crystal	symmetry	case	theory	remark	E_form [eV]
Zr3Pd2Zn7	C2/m, no. 12	Vac_Pd⁰, 36-atom simulation cell, with respect to the elemental phases	PET-OMat-S (machine-learned potential)	-	1.87
CrNi7	Fm-3m	neutral Ni vacancy (next to 2 Cr and 10 Ni), 32-atom cell, Ni-rich	r2SCAN	doubtful	1.75
W2RuB2	P4/mbm	neutral B vacancy, 30-atom cell, from the pure elements	PBEsol	-	2.43
BaCuCrAs2	I-4m2, no. 119	Cr_Cu⁰, 25-atom simulation cell, with respect to the elemental phases	PBEsol	doubtful	0.28